First-principles data

Formula & Space group & Case & Theory & WF [eV] \\
\hline
gallium selenide (GaSe) & - & neutral Ga-site vacancy (V(Ga)) in a sheet, 36 atoms/cell & PBEsol & 5.68 \\
TaNbWMo intermetallic & P4mm & (110) surface, 11.3 Å slab & PBEsol & 4.65 \\
RhCu5 intermetallic & R32 & (10-10) surface, 6.4 Å slab & HSE06 & 4.41 \\
Ca2CuFeO3S & - & (100) slab, thickness of about 8 Å, with substitution of the outermost Fe by Al & PBEsol & 3.72 \\